{"compound": "orthorhombic GaB₃N₂P₂", "space_group": "Amm2", "method": "PET-MAD-S 1.6 (machine-learned potential)", "E_form [eV per atom]": -0.11}
{"compound": "trigonal CdBeSSe", "space_group": "P3m1", "method": "MACE-MPA-0 (machine-learned potential)", "E_form [eV per atom]": -0.58}